Computed values

Task: estimate the GGA-PBEsol result for cubic SRO (space group No. 221).
Answer: formation energy per atom -1.85 eV per atom

Task: estimate the rev-vdW-DF2 result for Ge2S3Se (space group P3m1).
Answer: formation energy per atom -0.27 eV per atom

Q: What does LDA give for InB₃N₂As₂ (space group No. 25)?
A: The formation energy per atom is 0.27 eV per atom.

Q: What does PET-OMat-S (machine-learned potential) give for IrTa₂ (space group No. 140)?
A: The formation energy per atom is -0.43 eV per atom.

Q: What does GGA-PBE give for TiHf₅N₆ (space group No. 164)?
A: The formation energy per atom is -1.72 eV per atom.

Task: estimate the LDA result for GaSi₂VO₈ (space group No. 119).
Answer: formation energy per atom -2.51 eV per atom

Q: What does GGA-PBEsol give for scandium oxyorthosilicate (Sc₂SiO₅) (space group No. 36)?
A: The formation energy per atom is -3.23 eV per atom.

Q: What does PBE+U give for NiRb₃O₃ (space group No. 14)?
A: The formation energy per atom is -1.30 eV per atom.

Q: What does GGA-PBE give for orthorhombic dimolybdenum carbide?
A: The formation energy per atom is -0.19 eV per atom.
Experiment gives it a formation enthalpy of -52.3 kJ/mol (orthorhombic, 298 K).

Q: What does rSCAN give for Ti₂PbSrO₆ (space group No. 123)?
A: The formation energy per atom is -3.04 eV per atom.

Q: What does LDA give for Ga₂Zn₂Se₅ (space group No. 164)?
A: The formation energy per atom is -0.46 eV per atom.

Task: estimate the LAK result for pyrite-type cobalt ditelluride (remark: doubtful: it includes the strain energy of another functional's geometry).
Answer: formation energy per atom 0.11 eV per atom
In the lab, CoTe2 (Pnnm) shows a formation enthalpy of -19.5 kcal/mol (measured at 603-723 K, corrected to 298 K with estimated heat capacity change, emf cell).